{"compound": "freestanding HfO2 membrane with (101) faces and 5 cation layers, derived from the tetragonal P42/nmc polymorph", "system": "Miller indices referred to a 3.6 × 3.6 × 5.2 Å cell, clean surface", "method": "one-shot HSE06 on r2SCAN+rVV10 orbitals and geometries", "remark": "not checked against measurements; it may have no barrier to the lower form; only metastable; the k-mesh can miss a band edge", "IP (average of both sides) [eV]": 7.91, "EA (average of both surfaces) [eV]": 1.91, "calculated Eg (counting any surface states) [eV]": 6.0}
{"compound": "antipolar o-ZrO2 (001) film (Pbca, freestanding, 6 cation layers thick)", "system": "Miller indices referred to a 10.1 × 5.3 × 5.1 Å cell, clean surface", "method": "one-shot HSE06 on r2SCAN+rVV10 orbitals and geometries", "remark": "this method missed its lab check; the k-mesh can miss a band edge", "IP (bulk VBM, average of both sides) [eV]": 7.96}
{"compound": "freestanding Hf0.5Zr0.5O2 membrane with (110) faces and 8 cation layers, derived from the tetragonal P42/nmc polymorph", "system": "Miller indices referred to a 3.6 × 3.6 × 5.2 Å cell, alternating Hf and Zr planes, 2 H2O adsorbed per 26 Å² cell on each surface", "method": "one-shot HSE06 on r2SCAN+rVV10 orbitals and geometries", "remark": "this method missed its lab check; it may have no barrier to the lower form; sensitive to the arrangement of H; only metastable; the k-mesh can miss a band edge", "IP (bulk VBM, average of both sides) [eV]": 6.74}
{"compound": "unsupported 10-cation-layer slab model of the rutile (P42/mnm) TiO2 (100) surface", "system": "clean slab", "method": "one-shot HSE06 on r2SCAN+rVV10 orbitals and geometries", "remark": "not checked against measurements; the k-mesh can miss a band edge", "ionization energy of the surface with the higher vacuum level [eV]": 8.50, "ionization energy (IE) on the side with the lower vacuum energy [eV]": 8.47}
{"compound": "a free-standing (01-12) film of 7 cation layers cut from α (corundum, R-3c) Al2O3", "system": "indexed on a 4.8 × 4.8 × 13.0 Å cell, bare", "method": "one-shot HSE06 on r2SCAN+rVV10 orbitals and geometries", "remark": "this method missed its lab check; the k-mesh can miss a band edge", "E_vac − E_VBM(bulk) on the side with the higher vacuum level [eV]": 10.00, "bulk-referenced ionization potential on the side with the lower vacuum level [eV]": 8.12}